crystal & theory & nearest-neighbour Hf_ads–N_surf distance [Å] & shortest Hf(adsorbate)–Hf(surface) bond length [Å] & nearest-neighbour Cl_ads–Hf_surf distance [Å] & nearest-neighbour H_ads–Hf_surf distance [Å] & d(Hf–Cl) in the adsorbate [Å] & d(Hf–H) in the adsorbate [Å] \\
\hline
HfHCl/HfN(100) with mixed Hf/N termination & rev-vdW-DF2 & 2.06 & 3.08 & 2.69 & 2.03 & 2.47 & 1.98 \\